According to DFT-PBEsol, AlN2Sc [P3m1, No. 156] has a lattice parameter a of 3.313 Å, a c lattice constant of 15.49 Å, a mass density of 3.382 g/cc and a mean NN distance of 1.948 Å.
At the DFT-PBEsol level, YCo5 [P6/mmm] (+2.25% biaxial strain in the (0001) plane) shows a lattice parameter a of 4.947 Å, a c lattice constant of 3.824 Å, a mass density of 7.859 g/cc, a mean NN distance of 2.465 Å, a distance from yttrium to the closest atom in its first coordination shell of 2.856 Å and a d_max from Y to its first coordination shell of 3.126 Å. As measured, unstrained YCo5 (P6/mmm) has a = 4.945, c = 3.958 Å (degassed, hydrogen removed). As measured, unstrained YCo5 (hexagonal, P6/mmm) has a density of 7.69 g/cm³.